Calculated properties

We ran TM on a Ti2WB2(100) slab (P4/mbm) (6.0 Å slab) and found that its WF is 3.97 eV.
We ran r²SCAN on the (10-10) surface of Sr2MgNiIn6 (P-3m1) (6.0 Å film) and found that its WF is 3.45 eV.
When a CaLa2Pd(100) slab (Pnma) (11.1 Å slab) is calculated with r²SCAN+rVV10+SOC, the WF is 2.80 eV.
When a film, in (001) orientation, of Mg6Pt5Ag (approximately 14 Å in thickness, {101}-oriented with respect to the parent tetragonal axes) is calculated with HSE, the WF is 4.22 eV.